Simulation summary

We ran DFT (PBEsol) on hexagonal Hf2Zr7 (P-62m) and found that its enthalpy of formation is 0.0 eV atom⁻¹. When cubic Ti2Ru6B (Fm-3m) is calculated with LAK (remark: doubtful: it includes the strain energy of another functional's geometry), the enthalpy of formation is -0.3 eV atom⁻¹. When triclinic SnGe4CSi2 (P1) is calculated with SevenNet-0 (machine-learned potential), the enthalpy of formation is 0.2 eV atom⁻¹. We ran MS0 on monoclinic distrontium silicate (remark: doubtful: it includes the strain energy of another functional's geometry) and found that its enthalpy of formation is -3.2 eV atom⁻¹. Experiment gives Sr2SiO4 (P21/c) a formation enthalpy of -2329 kJ/mol, or -3.448 eV/atom (monoclinic).